DFT results

Formula & Case & Method & Remark & Saddle-point energy relative to the isolated reactants [eV] & Activation barrier relative to the adsorbed state [eV] \\
\hline
amorphous HfO2 surface with an OH density of 6.7 nm⁻² & reaction [C5H9O2]* + HfCp(NMe2)3 → NMe2* + [C5H9O2]Hf(C5H5)(NMe2)2* (HfCp(NMe2)3 = (cyclopentadienyl)tris(dimethylamido)hafnium) at a full inhibitor layer of pivalic acid (bound by tBuCOOH + OH* → C5H9O2* + H2O; 3.3 per nm²), supercell area of 1.19 nm² & rev-vdW-DF2//r²SCAN+rVV10 & not checked against measurements; from a constrained structure, not a true saddle; one patch of a glass that a learned potential made & 2.50 & 3.10 \\
clean (110) facet of W & reaction [C2H3O2]* + Hf(OiPr)4 → OiPr* + [C2H3O2]Hf(OiPr)3* (Hf(OiPr)4 = tetraisopropoxohafnium) at a full inhibitor layer of acetic acid (bound by AcOH → C2H3O2* + ½ H2; 7.4 per nm²), supercell area of 1.48 nm² & r²SCAN+rVV10 & not checked against measurements; from a constrained structure, not a true saddle & 6.32 & 7.22 \\